Computed values

At the r2SCAN+U and HSE06 level, Mg₂Co₃O₈ [P6₃mc] (remark: signs depend on the cell's orientation) shows a piezoelectric constant e15 of 0.22 C/m2, a piezoelectric constant e31 of 0.23 C/m2 and a piezoelectric constant e33 of -0.11 C/m2.

At the r2SCAN+U and HSE06 level, Zn₃MnO₄ [Pmn2₁] (remark: signs depend on the cell's orientation) shows a piezoelectric constant e15 of 0.49 C/m2, a piezoelectric constant e24 of 0.49 C/m2, a piezoelectric constant e31 of 0.62 C/m2, a piezoelectric constant e32 of 0.63 C/m2 and a piezoelectric constant e33 of -1.26 C/m2.

At the r²SCAN level, TeSe3O9 [Cc] (remark: signs depend on the cell's orientation) shows a piezoelectric constant e31 of -0.49 C/m2, a piezoelectric constant e32 of -0.29 C/m2, a piezoelectric constant e33 of 0.05 C/m2 and a piezoelectric constant e35 of -0.43 C/m2.

According to r2SCAN+rVV10 and r2SCAN, Sr4BiAsO [I4mm] (remark: signs depend on the cell's orientation) has a piezoelectric constant e15 of -0.02 C/m2, a piezoelectric constant e31 of -0.07 C/m2 and a piezoelectric constant e33 of 0.59 C/m2.

According to r2SCAN+U and HSE06, ScIn₂CrO₆ [R3] (remark: signs depend on the cell's orientation) has a piezoelectric constant e11 of 0.05 C/m2, a piezoelectric constant e14 of 0.08 C/m2, a piezoelectric constant e15 of -0.08 C/m2, a piezoelectric constant e22 of 0.05 C/m2, a piezoelectric constant e31 of -0.05 C/m2 and a piezoelectric constant e33 of -1.09 C/m2.

At the r²SCAN level, trigonal NaLiSO₄ (remark: signs depend on the cell's orientation) shows a piezoelectric constant e11 of -0.09 C/m2, a piezoelectric constant e15 of 0.00 C/m2, a piezoelectric constant e31 of -0.03 C/m2 and a piezoelectric constant e33 of -0.11 C/m2.

According to r²SCAN, YSnF₇ [P2₁] (remark: signs depend on the cell's orientation) has a piezoelectric constant e14 of 0.05 C/m2, a piezoelectric constant e16 of -0.18 C/m2, a piezoelectric constant e21 of -0.32 C/m2, a piezoelectric constant e22 of -0.31 C/m2, a piezoelectric constant e23 of -0.07 C/m2 and a piezoelectric constant e25 of 0.01 C/m2.

At the r²SCAN level, Be₂SnSiAs₄ [I4̄] (remark: signs depend on the cell's orientation) shows a piezoelectric constant e14 of -0.11 C/m2, a piezoelectric constant e15 of -0.02 C/m2, a piezoelectric constant e31 of -0.04 C/m2 and a piezoelectric constant e36 of -0.10 C/m2.

According to r2SCAN+rVV10 and r2SCAN, CdSb₂ [Pna2₁] (remark: signs depend on the cell's orientation) has a piezoelectric constant e15 of 0.00 C/m2, a piezoelectric constant e24 of -0.04 C/m2, a piezoelectric constant e31 of -0.03 C/m2, a piezoelectric constant e32 of -0.10 C/m2 and a piezoelectric constant e33 of 0.04 C/m2.

At the r²SCAN level, Na₄UO₂(CO₃)₃ [Cc] (remark: signs depend on the cell's orientation) shows a piezoelectric constant e11 of 0.17 C/m2, a piezoelectric constant e12 of -0.15 C/m2, a piezoelectric constant e13 of 0.02 C/m2, a piezoelectric constant e15 of -0.04 C/m2, a piezoelectric constant e24 of 0.03 C/m2 and a piezoelectric constant e26 of -0.21 C/m2.

According to r2SCAN+rVV10 and HSE06, Cu₄Ge₃SiO₁₂ [Pmm2] (remark: signs depend on the cell's orientation) has a piezoelectric constant e15 of -0.03 C/m2, a piezoelectric constant e24 of 0.01 C/m2, a piezoelectric constant e31 of -0.01 C/m2, a piezoelectric constant e32 of -0.01 C/m2 and a piezoelectric constant e33 of -0.01 C/m2.

At the r²SCAN level, Al₃O₃(PO₄) [R3m] (remark: signs depend on the cell's orientation) shows a piezoelectric constant e15 of 0.52 C/m2, a piezoelectric constant e22 of 0.55 C/m2, a piezoelectric constant e31 of 0.42 C/m2 and a piezoelectric constant e33 of 0.37 C/m2.